DFT results

| compound | case | theory | result |
|---|---|---|---|
| gaseous InCl2(OH) | name: dichloro(hydroxo)indium | ωB97M-V//ωB97X-D3(BJ) | Cl 3p component of the MO emptied upon vertical ionization 57 %; O 2p component of the MO emptied upon vertical ionization 40 %; root-mean-square (RMS) radius of the orbital from which the electron is removed in vertical ionization 2.3 angstrom |
| gaseous TiOCl2 | name: dichlorooxotitanium | ωB97M-V//ωB97X-D3(BJ) | Cl 3p component of the MO emptied upon vertical ionization 79 %; O 2p component of the MO emptied upon vertical ionization 20 %; root-mean-square (RMS) radius of the orbital from which the electron is removed in vertical ionization 2.3 angstrom |
| gaseous GaCl3(thf) | name: trichloro(tetrahydrofuran)gallium | ωB97M-V//ωB97X-D3(BJ) | Cl 3p component of the MO emptied upon vertical ionization 100 %; root-mean-square (RMS) radius of the orbital from which the electron is removed in vertical ionization 2.4 angstrom |
| gaseous HfCl(OH)3 | name: chlorotrihydroxohafnium | ωB97M-V//ωB97X-D3(BJ) | Cl 3p component of the MO emptied upon vertical ionization 75 %; O 2p component of the MO emptied upon vertical ionization 24 %; root-mean-square (RMS) radius of the orbital from which the electron is removed in vertical ionization 1.9 angstrom |
| gaseous HfCl4(OMe2) | name: tetrachloro(dimethyl ether)hafnium | ωB97M-V//ωB97X-D3(BJ) | Cl 3p component of the MO emptied upon vertical ionization 99 %; root-mean-square (RMS) radius of the orbital from which the electron is removed in vertical ionization 2.2 angstrom |
| gaseous CuCl(CO) | name: carbonylchlorocopper | ωB97M-V//ωB97X-D3(BJ) | Cl 3p component of the MO emptied upon vertical ionization 78 %; Cu 3d component of the MO emptied upon vertical ionization 18 %; root-mean-square (RMS) radius of the orbital from which the electron is removed in vertical ionization 1.5 angstrom |